## the gas-phase protolysis SiCl(CH3)3 + CH3OH → Si(CH3)3(OCH3) + HCl
ωB97X-D3(BJ) results
Si-O distance (new bond in the first product): 1.66 Å
Si-O Mayer bond order (new bond in the first product): 1.12
Hirshfeld charge on the Si in the first product: 0.43 e
H-Cl distance (new bond in the second product): 1.28 Å
H-Cl Mayer bond order (new bond in the second product): 0.99

## InGaZnO4 quenched into the amorphous state at 270 K ps⁻¹, In atom (with a share of the trapped electrons; neighbours O at 2.07, 2.20, 2.33 and 2.39 Å; nearest metal In at 2.76 Å; 3.21 Å from the defect) at interstitial H (charge -1; as a hydroxyl; nearest metals In at 2.5 Å, In at 2.5 Å, In at 2.8 Å, Zn at 2.8 Å and In at 3.0 Å)
r²SCAN results
remark: such values missed their lab check, which had only other elements; a learned potential made the glass; metals trap two of the electrons, and in HSE06 such forms are almost never as stable as charge +1
quadrupole coupling C_Q of ¹¹⁵In: -273 MHz
field-gradient asymmetry η: 0.51